Computed values

Q: What does r²SCAN give for MgZnO2 (space group R-3m)?
A: The density is 5.31 g/cm³, the energy above competing phases is 50 meV/atom and the cohesive energy is 4.47 eV/atom.

Task: estimate the r²SCAN result for the rhombohedral Gd₃LuGe₄O₁₄ (20-25) surface (space group R-3m) (remark: may be polar).
Answer: surface energy 1.5 J/m²

Task: estimate the phonons alone in r²SCAN, at 300 K result for SmNiBC (space group P4/nmm).
Answer: mean free path of electrons at 300 K in r2SCAN 15.5 nm

Q: What does r²SCAN give for the trigonal MgAl₃ (0001) surface (space group P3m1)?
A: The surface energy is 0.9 J/m².

Task: estimate the r²SCAN+rVV10 result for tetragonal Hg₂GeSe₄ (space group I-4).
Answer: magnetic moment 0.0 μB per atom

Task: estimate the r²SCAN+rVV10 result for rhombohedral CsScSe₂ (space group R-3m).
Answer: shear modulus 27 GPa and Young's modulus 68 GPa

Task: estimate the r²SCAN result for orthorhombic MoReB (space group Fmmm).
Answer: magnetic moment 0.0 μB per atom

Task: estimate the PBEsol, harmonic result for Fe3CoSi4 (space group P3).
Answer: lowest optical phonon at Γ (negative if imaginary) by PBEsol 164 cm⁻¹, highest phonon at Γ without the LO shift by PBEsol 479 cm⁻¹, lowest phonon among the waves that double the cell (negative if imaginary) by PBEsol 94 cm⁻¹, most imaginary phonon (negative, or 0 if there is none) by PBEsol 0 cm⁻¹, top of the phonon spectrum by PBEsol 482 cm⁻¹ and mean phonon frequency by PBEsol 300 cm⁻¹

Q: What does HSE give for trigonal Tl₄Ge₈S₃ (space group P-3m1)?
A: The calculated least direct gap is 0.76 eV.

Task: estimate the r²SCAN+rVV10 result for Ba2AuP (space group I41/amd).
Answer: formation energy -1.0 eV per atom

Q: What does r²SCAN give for the cubic TiMnFeSi (2 1 0) surface (space group F-43m)?
A: The work function is 4.1 eV.

Task: estimate the Boltzmann equation in r²SCAN result for Be2MoO4 (space group Pnma) (temperature: 300) (remark: without scattering by spins).
Answer: mean lattice thermal conductivity in r2SCAN at 300 K 5.3 W/(m K)